Computed values

According to DFT (PBE), a Mg$_2$MnB$_6$(001) slab in C2/m, No. 12 (6.2 Å thick) has a surface energy of 1.79 J/m².
At the DFT (PBE) level, a niobium dopant on a titanium site in Hf$_3$TiN$_2$ in Cc, No. 9 (1/6 substitution) shows a substitution energy of 0.40 eV.
At the DFT (PBE) level, the (001) surface of rock-salt LuBi in Fm-3m (9.3 Å film) (remark: doubtful) shows a density of states within about 0.2 eV of the Fermi level of 0.127 states/eV per atom.
According to r2SCAN meta-GGA, an oxygen dopant on a carbon site in Si$_3$C in P$\bar{4}$m2, No. 115 (1/8 substitution) has a density of states within about 0.4 eV of the Fermi level of 0.057 states/eV per atom.
According to DFT (PBE), a L10 AuAg(110) slab (8.2 Å thick) has a surface energy of 0.90 J/m².
According to DFT-LDA, a Ga$_2$AsBi(11$\bar{2}$0) slab in R3m, No. 160 (10.5 Å thick) has a mean distance to the nearest neighbour of 2.494 Å, a distance between the film's outermost nuclei of 9.330 Å and a shortest distance between two atoms of 2.409 Å.
At the DFT (PBE) level, InGaSeTe in C2, No. 5 shows an electron effective mass of 0.56 electron masses.
At the DFT (PBEsol) level, a (110) film of lithium zinc phosphide (~8 Å thick, outermost Li replaced by Ag) shows a mean distance to the nearest neighbour of 2.424 Å, a height between the outermost atoms of 6.414 Å and a distance from a replaced site to the nearest atom of the rest of the film of 2.533 Å.
At the DFT (PBE) level, a TaW$_2$Mo(010) slab in Cmm2, No. 35 (11.3 Å thick) shows a density of states within about 0.2 eV of the Fermi level of 0.670 states/eV per atom.
At the DFT-LDA level, Ga$_2$AlAs$_3$ in Imm2, No. 44 shows a calculated smallest direct gap of 0.803 eV.
At the PET-OMAD-S (machine-learned potential) level, TiNb$_4$AlC$_2$ in P$\bar{6}$m2, No. 187 shows a lowest optical phonon at the zone centre (negative if imaginary) of 60.43 cm⁻¹.
At the PBE+D3(BJ) level, Mo$_2$S$_3$Se in Cm, No. 8 shows a calculated smallest direct gap of 1.412 eV.
According to r2SCAN meta-GGA, Cs2PbGeCl6 in Fm-3m has a mean electronic relative permittivity of 4.494, a long-wavelength refractive index (mean over directions) of 2.120 and a birefringence (extraordinary less ordinary index) of 0.000.
According to rVV10, SnPb$_3$TeSe$_3$ in Pm, No. 6 has a volume of 31.7 Å³ per atom.
At the RPBE level, a neutral iron vacancy defect in KFeSe$_2$ in C2/c, No. 15 (periodic cell with 32 atoms) shows a net spin moment of the cell of 2 μB and a largest spin moment on one atom of 3.179 μB.
According to DFT (PBEsol), YScTa$_2$O$_8$ in P2, No. 3 has a calculated widest gap near the Fermi level of 4.126 eV and a calculated gap between filled and empty levels of 4.126 eV.